Calculated properties

| compound | space group | case | theory | spacing of the F-F neighbours stretched most by the load at 12.5% strain in tension [Å] | spacing of the F-F neighbours stretched most by the load at 15% strain in tension [Å] |
|---|---|---|---|---|---|
| SrF2 | Fm-3m, cubic | CaF2 prototype, tensile axis ∥ [100], all other σij = 0 | r²SCAN | 3.256 | 3.328 |